Calculated properties

formula  space group  method  inverse range of the screening [Å⁻¹]
GaAl3P4  P-43m  a fit to the RPA's screening (on r2SCAN's bands)  1.21